At the r2SCAN meta-GGA level, Ba2SrPbMn3O10 (space group Cmc21) shows a net moment of 0.0 μB per atom.